Calculated properties

* MgYbK₂As₂ in P4̄m2: r2SCAN+rVV10 electron effective mass m_n* (density of states) 0.50 mₑ, effective conduction band density of states (300 K) 8.9e+18 cm^-3, energy distance from the lowest conduction band to the next 0.62 eV, splitting of the top two valence bands 0.00 eV
* Sn₂CaO₅ in P1̄: r2SCAN electron effective mass m_n* (density of states) 0.34 mₑ, effective conduction band density of states (300 K) 4.9e+18 cm^-3, energy distance from the lowest conduction band to the next 2.64 eV, m_h* 4.3 mₑ, valence-band density-of-states effective mass 7.6 mₑ, N_v at 300 K 5.2e+20 cm^-3
* YbCoO3 in Pnma: r2SCAN+U electron effective mass m_n* (density of states) 20 mₑ, effective conduction band density of states (300 K) 2.3e+21 cm^-3, CB1–CB2 separation within the CBM spin channel 0.00 eV, exchange splitting between the conduction band minima of the two spin channels 1.15 eV, m_h* 4.2 mₑ, valence-band density-of-states effective mass 4.4 mₑ
* KCuF6 in C2/m: r2SCAN electron effective mass m_n* (density of states) 5.3 mₑ, effective conduction band density of states (300 K) 3.1e+20 cm^-3, energy distance from the lowest conduction band to the next 0.17 eV, m_h* 4.2 mₑ, valence-band density-of-states effective mass 5.2 mₑ, N_v at 300 K 2.9e+20 cm^-3
* BiAgSCl₂ in Cmcm: r2SCAN electron effective mass m_n* (density of states) 0.66 mₑ, effective conduction band density of states (300 K) 1.3e+19 cm^-3, energy distance from the lowest conduction band to the next 0.72 eV, m_h* 1.1 mₑ, valence-band density-of-states effective mass 1.4 mₑ, N_v at 300 K 4.2e+19 cm^-3
* C₃H₁₂F₃N in Pnma: r2SCAN+rVV10 electron effective mass m_n* (density of states) 1.1 mₑ, effective conduction band density of states (300 K) 2.9e+19 cm^-3, energy distance from the lowest conduction band to the next 0.33 eV, m_h* 14 mₑ, valence-band density-of-states effective mass 15 mₑ, N_v at 300 K 1.5e+21 cm^-3
* PdNiF₅ in P1̄: r2SCAN+U electron effective mass m_n* (density of states) 3.5 mₑ, effective conduction band density of states (300 K) 1.6e+20 cm^-3, CB1–CB2 separation within the CBM spin channel 0.33 eV, exchange splitting between the conduction band minima of the two spin channels 0.16 eV, m_h* 0.83 mₑ, valence-band density-of-states effective mass 4.6 mₑ
* EuBr2 in P-3m1: r2SCAN+rVV10 electron effective mass m_n* (density of states) 1.1 mₑ, effective conduction band density of states (300 K) 3e+19 cm^-3, CB1–CB2 separation within the CBM spin channel 1.93 eV, exchange splitting between the conduction band minima of the two spin channels 0.59 eV, m_h* 21 mₑ, valence-band density-of-states effective mass 20 mₑ